Simulation summary

HSE06 gives scandium gallium aluminum oxide (ScGa$_2$AlO$_6$) in R3, #146 a calculated electronic band gap of 5.55 eV.
PBE predicts that HfCoB in P-62m has a calculated electronic band gap of 0.00 eV.
r2SCAN gives titanium aluminum nitride (Ti$_3$AlN$_4$) in R$\bar{3}$m, #166 a calculated electronic band gap of 0.00 eV.
HSEsol gives MgZn$_4$SeTe$_4$ in Imm2, #44 a calculated electronic band gap of 1.96 eV.
GW (G0W0@LDA) predicts that BaAlSiH in P3m1, #156 (-2.4% biaxial strain in the (0001) plane) (remark: doubtful: the step to a band edge, which was taken from another method's bands, may not hold here) has a calculated electronic band gap of 1.24 eV.
PBEsol predicts that Co4GeSi3 in R3 (+2.25% shear strain between [0001] and [11-20]) has a calculated electronic band gap of 0.00 eV.
PW91 gives AlBAsSb in R3m, #160 (-0.75% biaxial strain in the (0001) plane) a calculated electronic band gap of 0.00 eV.
HSE06@PBE predicts that Zn$_4$SnSiO$_8$ in I$\bar{4}$, #82 (on the lattice of Zn4GeSiO8) has a calculated electronic band gap of 3.82 eV.
PBE0@PBE gives Mg$_2$SnSiN$_4$ in C2, #5 a calculated electronic band gap of 4.12 eV.
WC predicts that TaVRu$_2$ intermetallic in P4/mmm, #123 has a calculated electronic band gap of 0.00 eV.
PBE gives WSTe in R3m, #160 a calculated electronic band gap of 0.50 eV.
LDA predicts that rubidium silver antimonide (Rb$_2$AgSb) in Cmcm, #63 (+1.6% biaxial strain in the (100) plane, other dimensions held) has a calculated electronic band gap of 0.98 eV.
PBEsol predicts that cesium cadmium lead bromide (Cs$_2$CdPbBr$_6$) in Fm$\bar{3}$m, #225 (+1% biaxial strain in the (001) plane) has a calculated electronic band gap of 1.62 eV.
LDA predicts that mercury zinc selenide (Hg$_2$ZnSe$_3$) in C2, #5 has a calculated electronic band gap of 0.63 eV.
HSE06@PBE predicts that Tl$_2$Ga$_2$SSe$_3$ in P3m1, #156 (remark: doubtful: the gap is so narrow that the bands may be crossed or inverted) has a calculated electronic band gap of 0.12 eV.
LDA gives Al4Se3S in P3m1 a calculated electronic band gap of 1.05 eV.